DFT results

* O interstitial at the asymmetric 70° (10 -6 -4 1)/(8 -6 -2 -9) grain boundary in hcp Ru, site 3 of 137, sorted from most to least stable with an ML potential, 0.99 solute atoms nm⁻²: RPBE (remark: not checked against measurements) segregation energy from its most stable site in bulk Ru (negative if bound) -2.29 eV
* H-covered 4H-SiC(000-1), reaction H* → H(g) (desorption of a radical) at a surface C atom, 0.98 nm² cell: HSE06-D3(BJ)//r²SCAN+rVV10 (remark: not checked against measurements) desorption energy 4.46 eV
* molybdenum monocarbide in P-6m2, neutral vacant C site (Va_C), referenced to elemental C: RPBE on rescaled r²SCAN geometries (remark: not checked against measurements) formation energy 1.83 eV
* layered hexagonal (held flat) Al0.67Sc0.33N with Y on 8.33% of the cation sites, clamped to the wurtzite phase's (0001) plane at +3% biaxial strain, one quasi-random Al28Sc16Y4N48 cell: DFT (r2SCAN) (remark: not checked against measurements) lattice constant a 3.429 Å, lattice constant c 4.456 Å